Simulation summary

crystal & space group & system & method & electronic DOS in a window of about ±0.2 eV centered on the Fermi energy [states/eV per atom] & highest spin moment of any atom [μ_B] & largest single-atom μ_orb (magnitude) [μ_B] \\
\hline
NiPtCo2Fe2 (10-10) surface & P-3m1 & 3.5 Å film & PBEsol+SOC & 0.933 & 2.958 & 0.072 \\